DFT results

According to PBEsol, B4C4CaMn (space group P4/m) has a volume of 10 Å³/atom.